First-principles data

| compound | system | theory | remark | reactant adsorption energy before reaction (negative means binding) [eV] | ΔE (separated reactants → separated products) [eV] | reaction energy ΔE = E(separated products) − E(separated reactants), best site found [eV] | energy change from the separated reactants to the products as adsorbed, desorption not included [eV] | energy to desorb the gaseous product [eV] |
|---|---|---|---|---|---|---|---|---|
| α-cristobalite SiO₂(101) with 4.9 Q3 silanols per nm² | etch step (*O)SiF3 + HF(g) → *OH + SiF4(g) (HF breaking the last Si-O back bond; once the site has reacted with 2 HF), in-plane supercell area: 1.63 nm2 | r2SCAN+rVV10 | not checked against measurements | -0.74 | -0.12 | -0.20 | -0.44 | 0.32 |